Task: estimate the DFT-r2SCAN result for tetragonal Sr7Ti2O11 (I4/mmm).
Answer: E_form -3.22 eV per atom

Task: estimate the DFT-r2SCAN result for monoclinic Pb2(SeO4)F2 (C2/c).
Answer: density 7.24 g/cm³, energy relative to competing phases -6 meV/atom and cohesive energy (E_coh) 3.92 eV per atom

Task: estimate the DFT-r2SCAN result for Ta2CoBe3 (P63/mmc).
Answer: magnetization M 0.00 μ_B/atom

Task: estimate the DFT-PBE result for monoclinic Li2TiO3 (C2/c).
Answer: magnetization M 0.00 μ_B/atom

Task: estimate the r2SCAN+rVV10 result for monoclinic CuMgNi3O5 (C2/m).
Answer: volume per atom 9.1 Å3/atom

Q: What does DFT-r2SCAN give for cubic Mn2TaN4 (Fd-3m)?
A: The highest magnetic moment on any atom is 3.10 Bohr magnetons, the saturation magnetic polarisation Js is 0.63 T, the absolute value of the spin polarization at EF is 87 % and the min(E_non-FM) − EFM is -7 meV per magnetic atom.

Q: What does r2SCAN+rVV10 give for tetragonal Hf2OsBr2 (I4/mmm)?
A: The magnetization M is 0.06 μ_B/atom.

Q: What does r2SCAN+rVV10 give for tetragonal K2NiO2 (I4/mmm)?
A: The density is 2.92 g/cm³, the energy relative to competing phases is -18 meV/atom and the cohesive energy (E_coh) is 3.84 eV per atom.